When ScNi3PtAu (R3m) is calculated with MACE-MPA-0 (machine-learned potential), the formation energy is -0.5 eV/atom.
We ran DFT (PBEsol) on monoclinic In₂Pt₂Sr (C2/m, #12) and found that its formation energy is -0.6 eV/atom.
We ran r²SCAN+SOC on orthorhombic Cu₂BaSi (Pmmn, #59) (remark: doubtful: it includes the strain energy of another functional's geometry) and found that its formation energy is -0.3 eV/atom.
We ran hybrid DFT (HSE06) on In2CoNiSb2 (R3m) (remark: doubtful: it includes the strain energy of another functional's geometry) and found that its formation energy is -0.1 eV/atom.